Computed values

We ran DD-RSH-CAM on H<sub>Sb</sub> in cubic ordered AlSb<sub>0.125</sub>As<sub>0.875</sub> [F-43m, cubic] (alloy with an ordered atomic arrangement) (remark: a further charge may be stable) and found that its highest stable charge is 2 e.
We ran r2SCAN with HSE06 band edges on Ta<sub>Al</sub> in cubic ordered In<sub>0.25</sub>Al<sub>0.75</sub>P [P-43m, cubic] (alloy with an ordered atomic arrangement) and found that its highest stable charge is 2 e and its lowest stable charge is 0.00 e.
We ran HSE06 on Pt<sub>i</sub> in paraguanajuatite (Bi<sub>2</sub>Se<sub>3</sub>) (remark: a lower state may be missing; a further charge may be stable; a charge may not be stable; this method missed its lab check) and found that its highest stable charge is 4 e.
When Zn<sub>i</sub> in α-Bi<sub>2</sub>Te<sub>3</sub> is calculated with r2SCAN+rVV10 with HSE06 band edges (remark: a further charge may be stable; a lower state may be missing; this method missed its lab check), the highest stable charge is 2 e and the lowest stable charge is 0.00 e.
When Se on As's site in InAl3As4 [P-43m] (an ordered alloy) is calculated with r2SCAN with HSE06 band edges (remark: this method missed its lab check), the highest stable charge is 1 e and the lowest stable charge is 0.00 e.
We ran HSE06 on C<sub>Ta</sub> in Aurivillius-phase Bi<sub>2</sub>O<sub>9</sub>SrTa<sub>2</sub> [Cmc2<sub>1</sub>, orthorhombic] (remark: not checked against measurements) and found that its highest stable charge is 3 e and its lowest stable charge is -1 e.
When La<sub>Al</sub> in cubic ordered Ga<sub>0.75</sub>Al<sub>0.25</sub>P [P-43m, cubic] (alloy with an ordered atomic arrangement) is calculated with DD-RSH-CAM, the highest stable charge is 1 e and the lowest stable charge is 0.00 e.
We ran DD-RSH-CAM on Br<sub>O</sub> in α-MoO<sub>3</sub> (4c site, 1-fold coordinated by molybdenum, average site–Mo distance 1.67 Å) (remark: a lower state may be missing; the carriers may be the host's own; a further charge may be stable; this method missed its lab check) and found that its highest stable charge is 1 e.
We ran r2SCAN with HSE06 band edges on Na<sub>Si</sub> in orthorhombic CN<sub>4</sub>Si<sub>2</sub> [Aea2, orthorhombic] and found that its highest stable charge is 3 e and its lowest stable charge is -3 e.
When Ti<sub>Ga</sub> in luzonite Ga<sub>0.75</sub>Al<sub>0.25</sub>As (alloy with an ordered atomic arrangement) is calculated with r2SCAN with HSE06 band edges (remark: this method missed its lab check), the highest stable charge is 1 e and the lowest stable charge is -1 e.
When W<sub>Ga</sub> in cubic ordered Ga<sub>0.875</sub>Al<sub>0.125</sub>As [F-43m, cubic] (chemically ordered alloy, 4a site, 4 As neighbors, mean bond length 2.46 Å) is calculated with r2SCAN with HSE06 band edges, the highest stable charge is 1 e and the lowest stable charge is -1 e.
When Pb on Zn's site in MgZnSe2 [P-4m2] (an ordered alloy) is calculated with HSE06 (remark: a further charge may be stable), the highest stable charge is 2 e and the lowest stable charge is 0.00 e.